Computed values

formula	system	functional	remark	Franck–Condon energy EFC in final charge state 0, from the ground-state geometry of initial charge state -1 [eV]
4H-SiC	fluorine-aluminum pair (F_i–Al_Si), hexagonal Si site, spin moment 0 μB in charge state 0 and 1 μB in charge state -1, metastable in charge state 0	DD-r2SCAN	a lower electronic state was found; one charge is never the lowest (negative U); such values missed their lab check	1.86